formula	system	theory	remark	minimum Al–O bond length [Å]	Al-O bond length (max) [Å]	interatomic distance of the Al-O bond (substrate to adsorbate) [Å]
Al$_2$O$_3$ (amorphous, 7.2 surface OH per nm²)	surface Al atom (bonded to 4 O, and to O of the adsorbate; 1.5 Å below the adsorbate-free surface's top heavy atom) beside reacted HCHO (turned into CH3O2 (with OH from the slab, on Al)), θ = 0.90 nm⁻²	r2SCAN+rVV10	one small patch, and a learned potential made the glass; the surface is metastable, as it has a lower form; other products may be lower	1.78	2.15	1.74